First-principles data

crystal	symmetry	theory	result
SrScSb	I4/mmm	revTPSS	average DOS within approximately ±0.2 eV of the Fermi level 1.287 states/eV per atom
LiYAl4	P-3m1, #164	SCAN	enthalpy of formation -0.31 eV atom⁻¹